Relaxed structures from a DFT study of these cases:
- O on N's site with added H near the interface of Al2O3 on Al0.25Ga0.75N(0001)
- O on N's site near the interface of Al2O3 on Al0.25Ga0.75N(0001)

They can include metastable forms and reference structures, such as a clean host or a free molecule. Learned potentials proposed many of the starting structures, and made any amorphous part.

A periodic cell (Al71Ga56H4N74O80, charge +1), relaxed in HSE06:
285
Lattice="11.4785 0 0 -0.4415 11.47 0 -0.3357 -0.4538 23.5157" pbc="T T T"
N 3.487 0.887 0.024
N 5.574 3.18 0.054
N 2.526 3.999 0.126
N 10.945 4.796 0.117
N 7.838 5.496 0.075
N 0.798 10.092 0.069
N 0.354 1.684 0.213
N 8.72 2.4 0.159
N 4.707 6.291 0.21
N 6.916 8.594 0.191
N 6.531 0.164 0.325
N 1.73 7.083 0.286
N 10.036 7.845 0.331
N 3.942 9.33 0.256
N 9.111 10.923 0.332
Al 5.171 1.46 0.725
Ga 2.181 2.18 0.721
Ga 10.47 3.009 0.747
Ga 7.344 3.72 0.684
Ga 4.318 4.466 0.763
Ga 1.216 5.256 0.798
Ga 9.566 6.001 0.804
Ga 6.535 6.765 0.778
Al 3.483 7.575 0.845
Ga 0.35 8.353 0.85
Ga 2.562 10.623 0.755
Ga 10.952 11.338 0.804
Al 8.279 0.72 0.881
Ga 8.661 9.094 0.896
Al 5.66 9.836 0.86
N 5.167 1.394 2.679
N 2.147 2.171 2.717
N 10.508 2.972 2.71
N 7.393 3.727 2.692
N 4.31 4.492 2.733
N 6.517 6.8 2.739
N 3.392 7.561 2.738
N 2.546 10.667 2.725
N 8.237 0.683 2.764
N 1.232 5.304 2.761
N 9.606 6.014 2.765
N 0.387 8.308 2.796
N 8.719 9.091 2.818
N 5.654 9.891 2.751
N 10.942 11.371 2.755
Al 6.499 0.182 3.333
Al 3.444 0.925 3.318
Ga 0.348 1.696 3.333
Ga 8.727 2.477 3.348
Ga 5.635 3.195 3.311
Ga 2.545 3.988 3.326
Ga 4.749 6.287 3.345
Ga 3.864 9.364 3.341
Ga 10.941 4.75 3.373
Ga 7.826 5.505 3.351
Al 1.675 7.047 3.369
Ga 10.061 7.807 3.376
Ga 6.948 8.579 3.4
Ga 0.803 10.114 3.391
Ga 9.155 10.888 3.387
N 6.518 0.179 5.241
N 3.404 0.896 5.263
N 0.309 1.721 5.324
N 8.782 2.476 5.315
N 5.642 3.214 5.278
N 2.541 3.98 5.309
N 10.923 4.707 5.34
N 7.807 5.545 5.311
N 4.79 6.314 5.311
N 1.661 7.034 5.274
N 10.031 7.839 5.332
N 3.836 9.387 5.3
N 0.822 10.127 5.343
N 9.171 10.841 5.347
N 6.985 8.564 5.356
Ga 2.095 2.193 5.796
Ga 8.285 0.681 5.918
Ga 5.186 1.433 5.889
Al 10.496 2.966 5.942
Ga 7.415 3.737 5.91
Ga 4.329 4.511 5.882
Ga 1.209 5.262 5.942
Ga 9.598 6.029 5.915
Al 6.528 6.807 5.904
Ga 3.426 7.58 5.907
Ga 0.341 8.325 5.929
Al 8.731 9.085 5.925
Ga 5.63 9.867 5.907
Al 2.546 10.621 5.914
Ga 11.384 -0.092 5.957
N 5.147 1.455 7.846
N 4.26 4.481 7.826
N 6.529 6.807 7.795
N 8.754 9.104 7.824
N 2.558 10.615 7.821
N -0.04 -0.038 7.919
N 8.285 0.71 7.881
N 10.512 2.907 7.857
N 7.438 3.702 7.866
N 1.247 5.212 7.921
N 9.616 6.013 7.86
N 3.428 7.619 7.863
N 0.347 8.313 7.882
N 5.581 9.881 7.858
O 2.036 2.251 7.951
Ga 5.634 3.242 8.443
Ga 4.758 6.301 8.412
Ga 6.961 8.62 8.436
Ga 6.509 0.189 8.501
Ga 3.467 0.853 8.546
Al 8.746 2.453 8.459
Al 2.576 4.008 8.489
Ga 10.897 4.728 8.512
Ga 7.839 5.527 8.467
Ga 1.677 7.054 8.507
Ga 10.054 7.794 8.505
Al 3.86 9.367 8.466
Ga 0.802 10.084 8.543
Ga 9.193 10.886 8.499
Al 0.288 1.684 8.565
N 8.779 2.472 10.339
N 4.766 6.277 10.329
N 5.603 3.272 10.372
N 2.647 3.97 10.376
N 7.809 5.539 10.414
N 10.061 7.761 10.449
N 6.937 8.703 10.368
N 3.851 9.418 10.358
N 9.218 10.887 10.443
N 6.456 0.211 10.458
N 3.359 0.899 10.471
N 0.311 1.689 10.485
N 10.873 4.702 10.476
N 1.694 7.027 10.474
N 0.85 10.042 10.5
Ga 7.407 3.72 10.92
Ga 1.229 5.204 10.895
Ga 5.131 1.521 11.041
Al 10.454 2.939 11.049
Al 4.386 4.563 10.989
Ga 6.503 6.87 10.961
Ga 3.496 7.598 10.972
Ga 8.746 9.108 11.004
Al 5.593 9.909 10.99
Ga 8.282 0.691 11.057
Ga 2.081 2.236 11.092
Al 2.55 10.593 11.117
Ga -0.061 -0.193 11.193
Ga 9.534 6.016 11.178
Ga 0.337 8.25 11.151
H 8.315 0.706 12.595
O 7.33 3.358 12.745
O 4.736 4.76 12.749
O 1.168 4.992 12.717
O 6.609 7.357 12.719
O 5.329 9.915 12.726
O 4.728 2.024 12.841
O 3.887 7.484 12.768
O 9.08 8.956 12.82
O 10.403 2.978 12.867
O 2.593 10.791 12.901
O 1.874 2.432 12.991
O 9.006 6.11 13.005
O 0.243 7.868 13.044
O -0.235 10.726 12.988
Al 5.689 3.38 13.634
Al 8.167 7.647 13.562
Al 0.499 3.581 13.68
Al 5.333 8.301 13.697
Al 8.749 2.847 13.756
Al 4.003 6.046 13.796
Al 0.845 6.371 13.792
Al 4.164 10.741 13.84
Al 3.32 2.16 13.994
Al 10.582 9.186 13.957
Al 1.141 11.149 14.197
O 8.698 1.273 14.617
O -0.358 5.333 14.582
O 2.422 6.169 14.645
O 5.552 0.407 14.814
O 4.16 3.521 14.846
Al 9.339 5.702 14.799
O 6.978 8.564 14.751
O 5.117 6.785 14.907
O 4.253 9.31 14.867
O 3.109 0.674 14.987
O 9.03 3.953 15.05
O 9.611 7.598 14.982
O 0.448 0.794 15.072
O 6.707 2.909 15.078
O 0.747 9.638 15.119
O 9.485 10.193 15.115
Al 10.174 0.445 15.265
Al 7.056 1.081 15.437
O 0.855 3.348 15.404
O 7.53 5.853 15.527
Al 8.017 9.543 15.842
Al 6.521 7.24 16.008
Al 7.507 4.139 16.183
Al -0.11 4.741 16.331
Al 4.527 0.751 16.359
Al 2.367 6.351 16.417
O 7.281 11.011 16.407
Al 0.555 1.93 16.563
Al 4.355 3.856 16.591
Al 4.038 9.03 16.558
O 2.523 8.101 16.726
O 10.314 1.292 16.779
O 9.756 5.687 16.809
O 0.743 6.156 16.84
Al 0.992 9.1 16.772
Al 9.654 7.467 16.911
O 6.162 1.334 17.034
O 7.995 8.169 16.974
O 3.821 2.26 17.132
O 5.934 4.415 17.227
O 5.316 7.944 17.222
O 3.269 5.109 17.288
O 10.808 8.776 17.301
O 3.959 10.66 17.3
O -0.197 3.416 17.557
O 8.496 3.707 17.667
Al 7.17 0.285 17.932
O 1.516 1.33 18.004
Al 9.613 2.387 17.956
O 1.563 9.801 18.361
Al 9.082 5.245 18.561
O 8.492 1.105 18.65
Al 3.259 2.231 18.809
O 9.726 7.102 18.855
Al 5.065 7.584 18.945
Al 5.887 4.546 19.049
Al 10.283 9.219 18.972
Al 1.523 -0.087 19.102
O 5.903 10.706 19.09
O 2.106 3.591 19.222
Al 2.924 5.221 19.246
O 8.685 10.017 19.224
Al 4.085 10.568 19.216
O -0.633 10.929 19.184
Al 0.277 3.363 19.341
O 4.646 5.92 19.302
O 3.738 8.731 19.265
O 1.677 6.562 19.351
O 3.396 0.524 19.474
O 10.554 2.065 19.483
O 4.783 3.194 19.529
O 10.641 4.839 19.507
Al 1.939 8.366 19.526
Al 9.845 0.395 19.57
O 7.524 5.117 19.576
Al -0.189 6.574 19.698
Al 7.107 9.605 19.731
O 6.486 8.017 19.814
O 0.11 8.429 19.957
O 1.581 -0.349 21.022
O 6.704 1.999 21.232
O 0.541 3.525 21.225
O 3.037 5.041 21.178
O 3.978 10.528 21.195
O 9.284 0.528 21.296
O 2.04 8.583 21.347
O 3.402 2.201 21.435
Al 5.216 2.856 21.408
O 5.784 4.677 21.428
Al 3.179 0.373 21.545
O 8.924 3.765 21.482
Al 7.58 5.043 21.511
O 10.805 6.288 21.461
O 7.229 9.673 21.502
O 8.008 6.84 21.611
O 4.815 7.556 21.605
O 10.018 9.196 21.633
Al 0.468 9.516 21.628
Al 2.235 3.554 21.749
Al 10.583 4.464 21.706
Al 8.321 2.037 21.774
Al 6.616 7.991 21.756
Al 4.461 5.811 21.854
Al 3.662 8.919 21.901
Al 9.618 7.458 22.017
Al 8.741 10.393 22.025
H 0.014 1.209 22.709
H 6.225 -0.31 22.816
H 1.365 6.654 22.783

A periodic cell (Al71Ga56H4N74O80, charge -1), relaxed in HSE06:
285
Lattice="11.4785 0 0 -0.4415 11.47 0 -0.3357 -0.4538 23.5157" pbc="T T T"
N 3.507 0.87 0
N 5.591 3.173 0.023
N 0.804 10.074 0.049
N 2.541 3.987 0.113
N 10.965 4.782 0.122
N 7.856 5.484 0.071
N 0.369 1.67 0.194
N 8.74 2.389 0.155
N 4.724 6.276 0.204
N 6.937 8.578 0.184
N 3.968 9.31 0.239
N 6.56 0.145 0.297
N 1.748 7.066 0.283
N 10.052 7.831 0.323
N 9.131 10.908 0.321
Al 5.201 1.445 0.698
Ga 2.196 2.164 0.716
Ga 7.363 3.707 0.692
Ga 2.576 10.598 0.729
Ga 10.495 2.991 0.764
Ga 4.329 4.449 0.768
Ga 1.238 5.238 0.818
Ga 9.585 5.988 0.816
Ga 6.55 6.751 0.786
Al 3.5 7.558 0.847
Ga 10.971 11.33 0.809
Al 8.302 0.705 0.88
Ga 0.368 8.337 0.853
Ga 8.682 9.082 0.902
Al 5.681 9.822 0.855
N 5.217 1.382 2.62
N 2.18 2.141 2.678
N 10.54 2.951 2.714
N 7.416 3.712 2.686
N 4.325 4.468 2.722
N 6.532 6.781 2.739
N 3.412 7.533 2.73
N 5.676 9.873 2.736
N 2.56 10.623 2.67
N 10.968 11.361 2.749
N 8.267 0.667 2.754
N 1.256 5.276 2.767
N 9.626 5.997 2.768
N 0.405 8.286 2.792
N 8.74 9.078 2.817
Al 6.526 0.166 3.326
Al 3.49 0.884 3.257
Ga 5.652 3.175 3.312
Ga 3.881 9.343 3.336
Ga 0.405 1.684 3.383
Ga 8.756 2.46 3.359
Ga 2.564 3.935 3.368
Ga 10.965 4.729 3.395
Ga 7.845 5.488 3.364
Ga 4.761 6.257 3.362
Al 1.696 7.021 3.382
Ga 10.082 7.791 3.39
Ga 6.966 8.563 3.407
Ga 0.825 10.101 3.389
Ga 9.188 10.879 3.403
N 3.537 0.771 5.098
N 6.571 0.151 5.221
N 0.374 1.717 5.337
N 8.805 2.465 5.315
N 5.658 3.201 5.268
N 2.553 3.916 5.314
N 7.825 5.532 5.316
N 4.804 6.279 5.319
N 1.674 7.01 5.279
N 10.048 7.824 5.339
N 3.866 9.334 5.281
N 0.839 10.113 5.331
N 10.94 4.693 5.354
N 7.006 8.542 5.355
N 9.207 10.829 5.355
Ga 8.312 0.667 5.927
Ga 5.209 1.397 5.86
Ga 7.424 3.719 5.916
Ga 4.308 4.468 5.907
Ga 9.618 6.012 5.934
Al 6.536 6.788 5.912
Ga 3.44 7.552 5.922
Ga 0.362 8.318 5.939
Al 8.751 9.077 5.932
Ga 5.645 9.853 5.899
Al 2.584 10.597 5.883
Ga -0.05 -0.066 5.98
Ga 2.269 2.033 6.03
Al 10.537 2.937 5.961
Ga 1.246 5.214 5.962
N 5.204 1.446 7.812
N 6.526 6.805 7.801
N 8.75 9.1 7.829
N 5.587 9.871 7.847
N 2.567 10.559 7.785
N -0.057 -0.008 7.948
N 8.287 0.704 7.887
N 10.431 2.925 7.87
N 7.407 3.716 7.87
N 4.223 4.491 7.858
N 1.225 5.291 7.939
N 9.611 6.018 7.877
N 3.433 7.617 7.877
N 0.333 8.345 7.889
Ga 3.299 1.014 8.214
Ga 5.598 3.233 8.432
Ga 4.753 6.298 8.428
Ga 6.955 8.62 8.432
Ga 6.492 0.189 8.488
Al 8.699 2.461 8.462
Ga 10.901 4.721 8.524
Ga 7.834 5.527 8.473
Ga 1.663 7.097 8.517
Ga 10.055 7.8 8.511
Al 3.856 9.384 8.458
Ga 0.815 10.126 8.532
Ga 9.188 10.886 8.505
Al 2.526 4.106 8.613
Al 0.165 1.721 8.685
O 1.681 2.576 8.662
N 3.327 0.93 10.339
N 6.433 0.219 10.448
N 8.736 2.483 10.351
N 5.581 3.299 10.374
N 7.797 5.552 10.427
N 4.767 6.311 10.35
N 6.921 8.714 10.37
N 3.838 9.435 10.356
N 2.673 4.105 10.515
N 10.857 4.705 10.502
N 1.67 7.062 10.502
N 10.049 7.773 10.463
N 0.824 10.073 10.503
N 9.182 10.885 10.452
N 0.183 1.654 10.621
Ga 5.062 1.527 10.95
Ga 2.036 2.269 10.894
Ga 7.376 3.729 10.92
Al 4.396 4.605 11.034
Ga 1.202 5.243 10.956
Ga 6.497 6.891 10.961
Ga 3.479 7.626 10.973
Ga 8.726 9.116 10.997
Al 5.571 9.928 10.979
Al 2.536 10.665 11.046
Ga 8.246 0.695 11.055
Al 10.398 2.948 11.096
Ga -0.102 -0.183 11.219
Ga 9.522 6.026 11.182
Ga 0.326 8.292 11.154
H 8.281 0.711 12.596
O 6.582 7.377 12.729
O 5.313 9.925 12.723
O 4.748 2.018 12.81
O 7.332 3.394 12.759
O 4.76 4.788 12.798
O 1.067 4.981 12.778
O 3.857 7.496 12.78
O 9.051 8.982 12.825
O 10.373 2.998 12.914
O 2.581 10.834 12.859
O 1.883 2.404 12.962
O 8.983 6.143 13.023
O -0.259 10.713 13.012
O 0.217 7.889 13.063
Al 5.69 3.375 13.626
Al 0.546 3.462 13.634
Al 8.135 7.679 13.559
Al 5.302 8.324 13.691
Al 8.732 2.886 13.787
Al 3.983 6.068 13.812
Al 0.806 6.384 13.813
Al 4.14 10.769 13.817
Al 3.336 2.133 13.929
Al 10.558 9.203 13.948
Al 1.137 11.159 14.173
O 8.698 1.298 14.629
O -0.405 5.51 14.705
O 2.394 6.173 14.667
O 5.555 0.411 14.808
O 4.16 3.474 14.846
Al 9.303 5.753 14.811
O 6.948 8.588 14.763
O 5.088 6.816 14.924
O 4.213 9.334 14.856
O 3.122 0.663 14.966
O 0.449 0.828 15.049
O 9.529 7.653 15.013
O 6.719 2.918 15.081
O 9.028 3.997 15.081
O 0.757 9.671 15.139
O 9.483 10.216 15.121
Al 10.177 0.464 15.249
Al 7.054 1.086 15.433
O 0.786 3.38 15.387
O 7.501 5.87 15.557
Al 8.017 9.549 15.836
Al 6.495 7.265 16.01
Al 7.502 4.151 16.199
Al 4.52 0.749 16.343
Al -0.152 4.761 16.342
Al 2.338 6.329 16.443
O 7.278 11.018 16.401
Al 4.01 9.026 16.541
Al 0.541 1.947 16.555
Al 4.355 3.836 16.583
O 2.497 8.089 16.735
O 10.314 1.283 16.78
Al 0.985 9.122 16.782
O 9.714 5.725 16.875
Al 9.612 7.498 16.938
O 6.155 1.334 17.032
O 0.756 6.084 16.985
O 7.961 8.204 17.006
O 3.814 2.248 17.141
O 5.93 4.396 17.237
O 5.294 7.956 17.224
O 3.287 5.1 17.285
O 10.806 8.776 17.313
O 3.952 10.656 17.292
O -0.219 3.411 17.556
O 8.491 3.7 17.68
Al 7.168 0.284 17.924
O 1.496 1.326 17.995
Al 9.613 2.382 17.955
O 1.574 9.808 18.365
O 8.491 1.1 18.647
Al 9.075 5.243 18.576
Al 3.276 2.234 18.824
O 9.726 7.156 18.907
Al 5.066 7.583 18.945
Al 10.274 9.188 19.003
Al 1.517 -0.085 19.099
Al 5.89 4.54 19.056
O 5.903 10.703 19.08
O 2.107 3.588 19.213
Al 2.933 5.215 19.244
O 8.682 10.023 19.222
Al 4.083 10.567 19.203
O -0.633 10.911 19.194
Al 0.275 3.364 19.334
O 4.654 5.916 19.297
O 3.745 8.731 19.267
O 1.708 6.564 19.389
O 3.396 0.522 19.465
O 10.555 2.059 19.485
O 4.791 3.189 19.535
O 10.642 4.849 19.497
Al 1.955 8.367 19.532
Al 9.845 0.384 19.564
O 7.528 5.118 19.582
Al -0.168 6.572 19.69
Al 7.106 9.6 19.721
O 6.495 8.009 19.803
O 0.14 8.428 19.963
O 1.588 -0.351 21.016
O 6.726 2.006 21.218
O 0.55 3.527 21.214
O 3.057 5.024 21.173
O 3.991 10.525 21.178
O 9.289 0.518 21.29
O 2.061 8.589 21.349
O 3.407 2.193 21.419
Al 5.233 2.85 21.428
O 5.798 4.674 21.42
Al 3.187 0.365 21.542
O 8.943 3.763 21.479
Al 7.593 5.034 21.525
O 10.827 6.28 21.46
O 7.232 9.665 21.493
O 8.022 6.83 21.605
O 4.831 7.544 21.591
O 10.017 9.182 21.605
Al 0.481 9.508 21.622
Al 2.244 3.546 21.748
Al 10.6 4.461 21.725
Al 8.34 2.033 21.777
Al 6.631 7.979 21.755
Al 4.474 5.801 21.856
Al 3.685 8.914 21.893
Al 9.633 7.446 22.012
Al 8.748 10.381 22.019
H 0.018 1.194 22.691
H 6.267 -0.342 22.791
H 1.378 6.631 22.78

A periodic cell (Al71Ga56H4N74O80, charge -1), relaxed in HSE06:
285
Lattice="11.4785 0 0 -0.4415 11.47 0 -0.3357 -0.4538 23.5157" pbc="T T T"
N 5.576 3.18 0.014
N 0.798 10.089 0.043
N 8.72 2.397 0.137
N 2.527 3.999 0.105
N 10.947 4.798 0.099
N 7.84 5.496 0.053
N 0.355 1.683 0.184
N 4.71 6.292 0.187
N 6.919 8.594 0.173
N 3.949 9.329 0.239
N 6.535 0.162 0.301
N 1.735 7.085 0.264
N 10.039 7.847 0.314
N 9.112 10.922 0.315
Al 5.175 1.459 0.707
Ga 2.181 2.178 0.71
Ga 10.473 3.008 0.736
Ga 7.347 3.72 0.677
Ga 2.563 10.621 0.742
Ga 4.32 4.465 0.75
Ga 1.218 5.259 0.789
Ga 9.569 6.002 0.799
Ga 6.536 6.764 0.772
Al 3.486 7.574 0.836
Ga 0.354 8.353 0.843
Ga 10.956 11.339 0.794
Al 8.281 0.719 0.871
Ga 8.665 9.094 0.892
Al 5.664 9.836 0.852
N 5.173 1.395 2.648
N 8.237 0.683 2.747
N 2.153 2.168 2.688
N 10.509 2.974 2.686
N 7.394 3.728 2.672
N 4.317 4.492 2.705
N 1.232 5.308 2.739
N 6.518 6.8 2.725
N 3.396 7.56 2.721
N 5.658 9.891 2.735
N 2.547 10.664 2.699
N 10.944 11.369 2.735
N 9.605 6.016 2.752
N 0.389 8.308 2.782
N 8.721 9.092 2.806
Al 6.5 0.182 3.327
Al 3.45 0.922 3.302
Ga 0.354 1.698 3.329
Ga 8.731 2.477 3.343
Ga 5.636 3.195 3.307
Ga 2.549 3.986 3.316
Ga 4.749 6.283 3.345
Ga 3.866 9.366 3.338
Ga 10.944 4.749 3.369
Ga 7.826 5.503 3.351
Al 1.679 7.046 3.364
Ga 10.065 7.807 3.377
Ga 6.95 8.579 3.399
Ga 0.806 10.116 3.386
Ga 9.16 10.891 3.386
N 6.524 0.176 5.23
N 3.418 0.88 5.226
N 0.309 1.724 5.302
N 8.784 2.477 5.304
N 5.645 3.213 5.268
N 2.547 3.985 5.28
N 10.923 4.708 5.331
N 7.808 5.545 5.306
N 4.795 6.312 5.304
N 1.663 7.035 5.264
N 10.033 7.839 5.328
N 3.84 9.383 5.29
N 0.825 10.128 5.334
N 9.175 10.838 5.341
N 6.989 8.561 5.35
Ga 2.107 2.19 5.83
Ga 8.288 0.681 5.918
Ga 5.181 1.429 5.888
Al 10.501 2.962 5.938
Ga 7.414 3.733 5.911
Ga 4.323 4.504 5.884
Ga 1.217 5.255 5.94
Ga 9.601 6.027 5.917
Al 6.529 6.806 5.905
Ga 3.427 7.578 5.91
Ga 0.346 8.328 5.931
Al 8.734 9.086 5.926
Ga 5.631 9.868 5.907
Al 2.551 10.624 5.91
Ga -0.087 -0.081 5.958
N 5.155 1.448 7.848
N 4.257 4.486 7.832
N 6.531 6.807 7.795
N 8.754 9.103 7.825
N 2.568 10.604 7.818
N -0.044 -0.033 7.923
N 8.287 0.708 7.881
N 10.494 2.908 7.854
N 7.431 3.703 7.869
N 1.247 5.226 7.923
N 9.618 6.013 7.863
N 3.431 7.621 7.867
N 0.345 8.323 7.885
N 5.585 9.877 7.859
O 1.999 2.279 8.007
Ga 5.625 3.237 8.444
Ga 4.757 6.299 8.413
Ga 6.963 8.619 8.435
Ga 6.511 0.19 8.501
Ga 3.442 0.873 8.536
Al 8.74 2.452 8.456
Al 2.567 4.01 8.501
Ga 10.905 4.722 8.509
Ga 7.84 5.525 8.466
Ga 1.676 7.06 8.508
Ga 10.057 7.795 8.505
Al 3.862 9.368 8.466
Ga 0.809 10.098 8.543
Ga 9.197 10.888 8.498
Al 0.283 1.696 8.575
N 8.776 2.474 10.343
N 4.77 6.279 10.337
N 5.605 3.27 10.384
N 2.656 3.981 10.398
N 7.811 5.54 10.42
N 6.938 8.7 10.373
N 3.856 9.415 10.367
N 9.219 10.883 10.449
N 6.466 0.206 10.468
N 3.37 0.889 10.491
N 0.298 1.688 10.507
N 10.871 4.7 10.484
N 1.692 7.029 10.489
N 10.06 7.762 10.458
N 0.853 10.045 10.512
Ga 7.406 3.721 10.918
Ga 1.228 5.202 10.896
Ga 5.132 1.514 11.041
Al 4.389 4.566 10.992
Ga 6.505 6.87 10.955
Ga 3.494 7.596 10.972
Ga 8.748 9.108 10.998
Al 5.596 9.909 10.986
Ga 8.288 0.689 11.053
Ga 2.082 2.231 11.069
Al 10.45 2.94 11.05
Al 2.554 10.593 11.123
Ga -0.059 -0.186 11.194
Ga 9.537 6.013 11.176
Ga 0.339 8.255 11.15
H 8.323 0.732 12.593
O 1.152 4.984 12.729
O 6.602 7.349 12.725
O 5.339 9.903 12.73
O 7.336 3.37 12.756
O 4.742 4.764 12.76
O 3.88 7.481 12.778
O 9.069 8.963 12.827
O 4.741 2.027 12.86
O 10.404 2.975 12.879
O 2.594 10.785 12.921
O 1.88 2.425 12.995
O 8.995 6.114 13.019
O -0.24 10.721 13.003
O 0.231 7.875 13.064
Al 5.694 3.389 13.631
Al 8.159 7.65 13.555
Al 0.515 3.551 13.665
Al 5.326 8.289 13.691
Al 8.756 2.85 13.751
Al 3.992 6.04 13.8
Al 0.832 6.37 13.787
Al 4.174 10.729 13.831
Al 10.577 9.193 13.945
Al 3.328 2.164 13.991
Al 1.143 11.154 14.194
O 8.692 1.281 14.628
O -0.371 5.366 14.609
O 2.408 6.169 14.653
O 5.547 0.396 14.818
Al 9.327 5.708 14.798
O 6.97 8.559 14.756
O 4.152 3.532 14.854
O 5.107 6.777 14.916
O 4.251 9.303 14.868
O 3.101 0.696 15.006
O 9.588 7.605 14.998
O 0.443 0.803 15.064
O 6.693 2.91 15.09
O 9.023 3.956 15.055
O 0.756 9.655 15.134
O 9.483 10.195 15.12
Al 10.172 0.446 15.256
Al 7.046 1.083 15.434
O 0.841 3.354 15.4
O 7.521 5.849 15.546
Al 8.014 9.538 15.838
Al 6.511 7.238 16.007
Al 7.502 4.136 16.188
Al -0.122 4.74 16.328
Al 4.514 0.751 16.354
Al 2.356 6.342 16.422
O 7.274 11.006 16.401
Al 0.551 1.929 16.555
Al 4.358 3.856 16.595
Al 4.029 9.024 16.555
O 2.514 8.094 16.732
O 10.313 1.282 16.778
O 9.746 5.693 16.825
Al 0.991 9.108 16.775
O 0.746 6.127 16.885
Al 9.642 7.473 16.91
O 6.154 1.328 17.034
O 7.985 8.175 16.984
O 3.822 2.262 17.142
O 5.934 4.41 17.24
O 5.31 7.943 17.22
O 3.275 5.112 17.29
O 10.809 8.771 17.303
O 3.954 10.656 17.294
O -0.209 3.408 17.549
O 8.494 3.701 17.668
Al 7.168 0.279 17.924
Al 9.613 2.383 17.948
O 1.504 1.325 17.996
O 1.567 9.805 18.358
O 8.489 1.102 18.64
Al 9.08 5.244 18.557
Al 3.273 2.237 18.823
O 9.726 7.119 18.863
Al 5.065 7.583 18.942
Al 10.276 9.203 18.977
Al 1.519 -0.086 19.096
Al 5.889 4.548 19.063
O 5.902 10.701 19.079
O 2.103 3.592 19.205
Al 2.925 5.219 19.239
O 8.68 10.019 19.201
Al 4.082 10.567 19.207
O -0.635 10.919 19.179
Al 0.275 3.361 19.33
O 4.646 5.921 19.299
O 3.74 8.73 19.251
O 1.687 6.563 19.355
O 3.398 0.522 19.459
O 10.553 2.06 19.476
O 4.783 3.196 19.529
O 10.643 4.843 19.488
Al 1.945 8.366 19.52
Al 9.844 0.388 19.556
O 7.53 5.124 19.569
Al -0.182 6.572 19.685
Al 7.108 9.6 19.716
O 6.493 8.012 19.799
O 0.122 8.426 19.948
O 1.583 -0.349 21.005
O 6.71 2.004 21.201
O 0.541 3.529 21.205
O 3.042 5.035 21.162
O 3.98 10.527 21.174
O 9.28 0.523 21.277
O 2.049 8.589 21.334
O 3.394 2.199 21.406
Al 5.221 2.853 21.419
O 5.789 4.681 21.402
O 10.809 6.287 21.445
Al 3.179 0.372 21.538
O 8.929 3.764 21.462
Al 7.586 5.045 21.513
O 7.229 9.673 21.484
O 8.012 6.843 21.595
O 4.818 7.557 21.581
O 10.013 9.194 21.6
Al 0.472 9.515 21.618
Al 2.233 3.553 21.741
Al 10.585 4.465 21.704
Al 8.323 2.037 21.761
Al 4.464 5.812 21.839
Al 6.62 7.99 21.75
Al 3.669 8.921 21.894
Al 9.622 7.458 22.005
Al 8.74 10.392 22.015
H 0.014 1.206 22.68
H 6.231 -0.316 22.794
H 1.37 6.658 22.761
N 3.156 0.431 23.512
